Computed values

With HSE06-D3(BJ)//r2SCAN+rVV10 with a ωB97M-V cluster correction, we obtain for the etch step (*NH)(*O)2SiF + CH3F(g) → (*NH)(*O)SiF2 + *OCH3 (CH3F breaking the Si-O back bond; NH in place of one of the site's O neighbours) on α-cristobalite SiO₂(101) surface with 4.9 single silanols/nm² (1.63 nm² cell) (remark: not checked against measurements) an initial-state adsorption energy E_ad (negative for binding) of -0.41 eV and an energy of reaction (infinitely separated reactants to product) of 1.05 eV.

Calculations on the etch step (*O)(*Si)(*SiCl)SiCl + HCl(g) → (*Si)(*SiCl)SiCl2···*OH (HCl adding across the Si-O back bond; O inserted in one of its back bonds) on Si(100)-(2×1), with one Cl on each dimer atom (1.18 nm² cell) with HSE06-D3(BJ)//r2SCAN+rVV10 with a ωB97M-V cluster correction (remark: not checked against measurements) yield an initial-state adsorption energy E_ad (negative for binding) of -0.14 eV and an energy of reaction (infinitely separated reactants to product) of 1.14 eV.